Compound & Space group & System & Functional & Calculated largest energy gap near the Fermi level [eV] & Calculated HOMO-LUMO energy gap ΔE$_{HL}$ [eV] \\
\hline
Lu3GaO6 & R-3 & - & PBE0 & 6.356 & 6.356 \\
Sn$_{2}$PtS$_{3}$Se$_{3}$ & - & neutral Se vacancy defect (Vac$_{\mathrm{Se}}$) (site 1 of 3) in a sheet, simulation box of 27 atoms & HSE06@PBE & 1.297 & 1.297 \\